Mg2CuIn (space group P6_3/mmc, hexagonal)
functional: r2SCAN meta-GGA
Drude plasma frequency: 5.60 eV
root mean square (RMS) electron velocity on the Fermi surface: 9.37 ×10⁵ m/s
ρ0 × λ: 15.7 ×10⁻¹⁶ Ω m²
min. plasma freq.: 4.47 eV
largest intraband plasma frequency: 6.09 eV
electrical resistivity times electron mean free path (ρ·λ) for transport along the best axis: 14.2 ×10⁻¹⁶ Ω m²

C8H4MnO4 (space group P2/c)
functional: HSE06 hybrid DFT
calculated smallest valence-to-conduction band separation at the same k-point: 3.50 eV

In3AsS3 (space group Cm, monoclinic)
functional: r2SCAN+rVV10
electron effective mass m*: 0.15 mₑ

Sr4Sn2Se9 (space group Pbam, orthorhombic)
functional: r2SCAN+rVV10 shifted to the HSE06 gap
index of refraction for a-polarized light (589 nm): 3.50
RI at 589 nm (along b): 3.09
refractive index along the c axis at 589 nm: 2.86

Rb2TlGaBr4 (space group P2/m, monoclinic)
functional: HSE06 hybrid DFT
calculated bandgap: 3.81 eV

IrO2 (space group P42/mnm)
functional: r2SCAN meta-GGA
mean imaginary dielectric constant ε₂ due to interband transitions at wavelengths of 800 to 2500 nm: 9.9

Cs2NaPuCl6 (space group I4/m)
functional: r2SCAN+rVV10
hull distance: 0.0 meV per atom
cohesion energy: 3.85 eV/atom
calculated density: 3.96 g/cm³

Y2ScMg6 (space group P6/mmm, hexagonal)
functional: r2SCAN meta-GGA
bulk modulus (K): 41.1 GPa

TaV3Ga2 (space group C2/m, monoclinic)
functional: r2SCAN meta-GGA
mean imaginary dielectric constant ε₂ due to interband transitions at wavelengths of 800 to 2500 nm: 44

YbZr2F11 (space group Ibam, orthorhombic)
functional: r2SCAN meta-GGA
valence band edge splitting ΔEv between spin channels: 0.99 eV
CBM offset between the two spin channels: 4.23 eV

ZrNiAl2 (space group Cmcm, orthorhombic)
functional: r2SCAN meta-GGA
bulk modulus B: 139 GPa

CaMg2Rh (space group Cmcm, orthorhombic)
functional: r2SCAN meta-GGA
ε″ (interband, 0.5 eV): 111
ε″ (interband, 0.75 eV): 46
ε″ (interband, 1 eV): 26
ε″ (interband, 1.25 eV): 20
ε″ (interband, 1.5 eV): 19
ε″ (interband, 2 eV): 13

BaSr3Pd (space group Pm-3m, cubic)
functional: r2SCAN meta-GGA
dip position in the reflection spectrum: 410 nm
R_min at the reflectivity dip: 39 %

BaPt3Al5 (space group Cmcm, orthorhombic)
functional: r2SCAN meta-GGA
dip position in the reflection spectrum: 390 nm
R_min at the reflectivity dip: 39 %

Nd2Te3 (space group Pnma)
functional: r2SCAN+rVV10
electron effective mass m*: 0.39 mₑ

Rb2CdH4 (space group Pnma, orthorhombic)
functional: r2SCAN meta-GGA
minimum Cd–H interatomic distance: 1.82 angstrom
minimum Rb–H interatomic distance: 2.89 angstrom